DFT results

Crystal, Space group, Case, Method, "m_Ca, lowest-energy state [Bohr magnetons]", "Defect-induced volume change upon relaxation, lowest-energy state [Å3]", Shortest Ca-Zr distance in the lowest-energy state [Å]
hexagonal Zr, "P6₃/mmc, #194", "vacancy-mediated Ca diffusion, on the Zr sublattice, in a pair with one Zr vacancy", r²SCAN, 0, -2.6, 3.16